orthorhombic K<sub>2</sub>Au<sub>3</sub> (Immm, No. 71), (001)-plane biaxial strain: +1.2% | PBEsol | average DOS within approximately ±0.2 eV of the Fermi level: 0.207 states/eV per atom | average of the two in-plane principal stresses (tension taken as positive): 1.660 GPa
tetragonal Ti<sub>5</sub>C<sub>2</sub>N<sub>3</sub> (I4/mmm, No. 139), uniaxial strain ε = -3% along [001] | PBE | average DOS within approximately ±0.2 eV of the Fermi level: 0.348 states/eV per atom | strain energy: 15.88 meV atom⁻¹ | uniaxial stress (tension positive): -17.96 GPa
hexagonal ScNbAs<sub>2</sub>Cl<sub>2</sub> (P-6m2, No. 187) | MS2 | average DOS within approximately ±0.2 eV of the Fermi level: 0.627 states/eV per atom
orthorhombic PtAu<sub>2</sub> (Cmcm, No. 63) | LDA (remark: doubtful) | average DOS within approximately ±0.2 eV of the Fermi level: 0.399 states/eV per atom
monoclinic TiPt<sub>3</sub>Si<sub>4</sub> (Pm, No. 6), (001)-plane biaxial strain: -2.25% | r2SCAN (remark: doubtful: the average over energy may be far from the value at the Fermi level itself, and can even change the other way) | average DOS within approximately ±0.2 eV of the Fermi level: 0.503 states/eV per atom
tetragonal NbW<sub>2</sub>Ge<sub>3</sub>Si<sub>3</sub> (I4mm, No. 107), under biaxial strain of +2% in the (100) plane, other dimensions fixed | r2SCAN | average DOS within approximately ±0.2 eV of the Fermi level: 0.242 states/eV per atom | average of the two in-plane principal stresses (tension taken as positive): 8.390 GPa
CaCu5-type LaNi<sub>5</sub> | WC | average DOS within approximately ±0.2 eV of the Fermi level: 1.172 states/eV per atom
rhombohedral ordered Sn<sub>0.25</sub>Ge<sub>0.375</sub>Si<sub>0.375</sub> (R3m, No. 160) | LDA | average DOS within approximately ±0.2 eV of the Fermi level: 0.051 states/eV per atom
ReMn2Sn (Fm-3m) | PBE (remark: doubtful) | average DOS within approximately ±0.2 eV of the Fermi level: 0.854 states/eV per atom | avg. Fermi velocity v<sub>F</sub>: 2.351 10⁵ m/s
In2GaAlSb4 (P3m1) | r2SCAN (remark: doubtful) | average DOS within approximately ±0.2 eV of the Fermi level: 0.017 states/eV per atom
monoclinic TaNbCN (Cm, No. 8), uniaxial strain ε = -2.4% along [100] | PBE | average DOS within approximately ±0.2 eV of the Fermi level: 0.509 states/eV per atom | avg. Fermi velocity v<sub>F</sub>: 3.431 10⁵ m/s | strain energy: 9.075 meV atom⁻¹ | uniaxial stress (tension positive): -10.78 GPa
orthorhombic ordered Hf<sub>0.25</sub>Ti<sub>0.75</sub>Si (Pmmm, No. 47), (001)-plane biaxial strain: +3% | PBEsol | average DOS within approximately ±0.2 eV of the Fermi level: 0.594 states/eV per atom | strain energy: 14.54 meV atom⁻¹ | average of the two in-plane principal stresses (tension taken as positive): 5.049 GPa
monoclinic Cr<sub>3</sub>Se<sub>4</sub>, +1.6% [010] uniaxial strain, lateral dimensions fixed | PBE | average DOS within approximately ±0.2 eV of the Fermi level: 0.323 states/eV per atom | DOS spin polarization near E<sub>F</sub>: 89.76 % | largest single-site spin moment (m<sub>max</sub>): 3.398 Bohr magnetons | strain energy: 1.655 meV atom⁻¹ | uniaxial stress (tension positive): 1.784 GPa; vs experiment: unstrained Cr3Se4 (C2/m): ordered moment = 3 μB (for Cr, 4.2 K, Cr II site)
B2 NiAl (Pm-3m, No. 221) | WC | average DOS within approximately ±0.2 eV of the Fermi level: 0.420 states/eV per atom | avg. Fermi velocity v<sub>F</sub>: 7.319 10⁵ m/s
MoReS<sub>3</sub>Se, 2D form, biaxially strained in plane by +0.5% | PBE | average DOS within approximately ±0.2 eV of the Fermi level: 0.577 states/eV per atom | strain energy: 0.398 meV atom⁻¹ | mean in-plane 2D stress (positive = tensile): 0.432 N/m
monoclinic AgCuAl (C2/m, No. 12), (001)-plane biaxial strain: +1.5% | PBEsol | average DOS within approximately ±0.2 eV of the Fermi level: 0.241 states/eV per atom | average of the two in-plane principal stresses (tension taken as positive): 0.611 GPa
orthorhombic InGaNSb (Pmm2, No. 25) | PBEsol | average DOS within approximately ±0.2 eV of the Fermi level: 0.292 states/eV per atom | avg. Fermi velocity v<sub>F</sub>: 7.412 10⁵ m/s
delta-WN (P-6m2, No. 187), (0001)-plane biaxial strain: -3% | PBE | average DOS within approximately ±0.2 eV of the Fermi level: 0.511 states/eV per atom | avg. Fermi velocity v<sub>F</sub>: 7.299 10⁵ m/s | strain energy: 40.33 meV atom⁻¹ | average of the two in-plane principal stresses (tension taken as positive): -22.05 GPa
tetragonal MoZrN<sub>2</sub> (P4/mmm, No. 123) | vdW-DF | average DOS within approximately ±0.2 eV of the Fermi level: 0.699 states/eV per atom | avg. Fermi velocity v<sub>F</sub>: 4.415 10⁵ m/s
CdI2-type FeBr<sub>2</sub> | rev-vdW-DF2 | average DOS within approximately ±0.2 eV of the Fermi level: 0.943 states/eV per atom | avg. Fermi velocity v<sub>F</sub>: 1.234 10⁵ m/s | DOS spin polarization near E<sub>F</sub>: -100 % | polycrystalline shear modulus in the Voigt-Reuss-Hill approximation: 12.81 GPa | aggregate Young's modulus Y (VRH): 32.61 GPa | single-crystal elastic constant C11: 65.85 GPa
monoclinic PdNiSi<sub>2</sub> (P2<sub>1</sub>/m, No. 11) | PBE | average DOS within approximately ±0.2 eV of the Fermi level: 0.354 states/eV per atom
orthorhombic Sn<sub>4</sub>C<sub>3</sub>Ge (Amm2, No. 38) | SCAN | average DOS within approximately ±0.2 eV of the Fermi level: 0.079 states/eV per atom
orthorhombic ordered Cd<sub>1.5</sub>Zn<sub>1.5</sub>Ga (Amm2, No. 38) | rev-vdW-DF2 (remark: doubtful) | average DOS within approximately ±0.2 eV of the Fermi level: 0.274 states/eV per atom
orthorhombic Nb<sub>3</sub>W<sub>4</sub>Mo (Cmm2, No. 35) | PBE | average DOS within approximately ±0.2 eV of the Fermi level: 0.627 states/eV per atom